{"formula": "orthorhombic HfO₂", "sg": "Pca2₁, orthorhombic", "case": "Mg–vacancy complex (Mg_Hf–V_O)", "xc": "PBE0", "pairing energy (positive if bound) for Mg_Hf′′ + V_O•• ⇌ (Mg_Hf–V_O)× [eV]": 1.60, "pairing energy (positive if bound) for Mg_Hf′′ + V_O• ⇌ (Mg_Hf–V_O)′ [eV]": 0.83, "pairing energy (positive if bound) for Mg_Hf′′ + V_O× ⇌ (Mg_Hf–V_O)′′ [eV]": 0.09, "pairing energy (positive if bound) for Mg_Hf′′ + V_O′′ ⇌ (Mg_Hf–V_O)′′′′ [eV]": -0.44}